DFT results

LaAl3O6 (lanthanum aluminum oxide) (C2/c, No. 15), (001) surface plane, 10.9 Å slab by LDA => conduction band minimum below the vacuum level 2.69 eV
Ga2Te4Se (C2/m, No. 12) by r²SCAN+D4 => mh* (harmonic average over directions) 0.324 m_0
ScPdNiGa intermetallic (F-43m, No. 216), (110) surface plane, 10.9 Å slab by HSE => calculated energy band gap 0.00 eV
CoAu5 intermetallic, thin (101)-oriented layer, thickness ≈ 11 Å, indexed as {331} in the underlying cubic cell, Ni substituted for the outermost Au by GGA-PBEsol => DOS near EF (about ±0.2 eV) 1.050 states/eV per atom, spin polarization ratio near the Fermi energy -57.87 %, highest spin moment of any atom 1.916 Bohr magnetons
Ga3N2P (10-10) (P31m, No. 157), 5.1 Å slab by HSE => calculated energy band gap 2.14 eV
Cu2SiSSe2 (100) (Cmc21, No. 36), 11.4 Å slab by r²SCAN => calculated energy band gap 1.55 eV
TaFeGe (tantalum iron germanide) (P63mc, No. 186), (11-20) surface plane, 8.1 Å slab by HSEsol => magnetization M 0.83 μB per atom
Cd2Si2Sb3As (C2, No. 5) by r²SCAN => mh* (harmonic average over directions) 0.096 m_0, arithmetic mean of the Voigt and Reuss shear moduli 27.58 GPa, Hill-averaged Young's modulus 70.86 GPa, energy relative to the composition-weighted average of CdSiAs2 and CdSiSb2 in their I-42d forms 12.96 meV/atom, ν_VRH 0.285, aggregate compressional wave velocity VP 4.190 km/s
Ta2W3S5Se5 (Cm), P substituting for Se (site 1 of 5), 1 in 15 by r²SCAN+D3(BJ) => DOS near EF (about ±0.4 eV) 0.286 states/eV per atom
Nb4InC2Se (P-6m2) by PET-OMAD-S (machine-learned potential) => elastic constant C44 100.1 GPa, ν_VRH 0.269, aggregate compressional wave velocity VP 5.796 km/s, speed of sound (shear waves, polycrystal) 3.259 km/s, ΘD (elastic) 438.3 K
Cu6InGa (P-6m2), neutral In-on-Cu antisite (site 2 of 2), 24-atom cell, from the pure elements by optB86b-vdW (remark: doubtful: it includes the strain energy of another functional's geometry) => formation enthalpy 0.99 eV
Al2Ga3P4Sb (R3m, No. 160) by HSE => calculated Eg^dir 0.736 eV
CaMg5InGa intermetallic (C2/c, No. 15) by AM05 => DOS near EF (about ±0.4 eV) 0.353 states/eV per atom
Ca2LaSe3 (P-3m1), Br substituting for Se (next to 3 Ca and 3 La), 1 in 12 by AM05 => DOS near EF (about ±0.4 eV) 0.312 states/eV per atom
Ga2InTeSe2 (P1, No. 1), Br substituting for Se (site 4 of 4), 1 of 12 replaced by rVV10 => substitution energy 0.32 eV
SiGe5O12 (Cm, No. 8) by GGA-PBEsol (remark: doubtful: the cell and its end members may not have kept one structure) => energy relative to the composition-weighted average of SiO2 and GeO2 in their Ibam forms 5.317 meV/atom
GaInAsSb (Cm, No. 8), neutral In on the Ga site (site 1 of 3), 36-atom cell, μi = μi(pure element) by r²SCAN+rVV10 => formation enthalpy 0.09 eV
Fr5CuO2Po (P4/mmm) by HSE => calculated largest eigenvalue gap in the neighborhood of the Fermi level 1.353 eV, calculated occupied-unoccupied gap 1.353 eV
V3B4 (vanadium boride) (Immm, No. 71) by HSE => DOS near EF (about ±0.2 eV) 0.298 states/eV per atom
VB2F8 (C2/m, No. 12), O substituting for F (site 3 of 3), 12.5% O doping by LDA => total magnetic moment per cell 2 Bohr magnetons, highest spin moment of any atom 1.870 Bohr magnetons
PtV2Te6 (platinum vanadium telluride), As substituting for Te (next to 1 Pt and 2 V) in a sheet, 1 of 18 replaced by GGA-PBEsol => work function 4.79 eV
BaSn2O3 (barium tin oxide) (Imma, No. 74), (001) surface plane, 5.1 Å slab by optPBE-vdW => γ_surf 0.36 J m⁻²
TiAgIn, (11-20) film, about 9 Å thick by HSE => calculated energy band gap 0.00 eV
LaNiAl4Ge2 (lanthanum nickel aluminum germanide) (R-3m, No. 166), (10-10) surface plane, 5.9 Å slab by r²SCAN => DOS near EF (about ±0.2 eV) 0.471 states/eV per atom